- (111) face of TiN with NH filling all positions of the missing next nitrogen layer, surface N atom (bonded to 3 Ti, and to Al of the adsorbate; 0.1 Å above the adsorbate-free surface's top heavy atom) beside intact adsorbed AlCl3, surface coverage 1.08 nm⁻²: r2SCAN+rVV10 (remark: an idealized termination; a bond of the surface opens) shortest N-Ti bond distance 2.03 Å, longest N-Ti bond distance 2.04 Å, distance from surface N to the bonded Al atom of the adsorbate 1.86 Å